DFT results

Formula, Space group, Functional, Result
LaMgGeBr, R-3m, r2SCAN+rVV10, E_exfol 12.8 meV/Å²; exfoliation energy per atom 28 meV/atom; monolayer E_vac − E_VBM 4.90 eV; electron affinity (EA) of a single layer 3.72 eV
AuSb2S2, P2_1/m, r2SCAN+rVV10, E_exfol 23.8 meV/Å²; exfoliation energy per atom 121 meV/atom; density of states D(E_F) of the free-standing layer 0.15 per eV per atom; work function of the layer 4.21 eV; layer thickness between outermost atomic planes 2.60 Å